- wurtzite aluminum nitride (P6₃mc, No. 186), sulfur–scandium complex (S_N–Sc_Al), charge +1, atom: S with 3 Al at 2.20 Å and 1 Sc at 2.42 Å, part of the defect: r2SCAN Bader charge of S (ground state) -1.59 e